DFT-PBEsol run on (101)-oriented alpha-cristobalite SiO₂ with 4.9 Q3 Si-OH surface sites per nm², band of the O-H stretch of OH bonded to Si (the higher in wavenumber of 2 such; one mode per cell) at the reacting site after the step O-H* + SiH2I2 → O-SiH2I* + HI, 1.6 nm² per periodic cell (remark: the product may have lower forms) finished: mean length of the stretching bonds = 0.970 Å
r2SCAN+rVV10 run on Si(001)-2×1 with adsorbed H on all spectator sites, band of the Si-Cl stretch of Cl bonded to Si (2 modes per cell) at the reacting site after the step SiH2Cl2(g) → SiH2Cl* + Cl* (at the two atoms of one dimer (bare Si and bare Sn)), 2.4 nm² per periodic cell (remark: the product may have lower forms) finished: mean length of the stretching bonds = 2.071 Å, Cartesian force constant between the bond's two atoms (along the bond) = 14.0 eV/Å²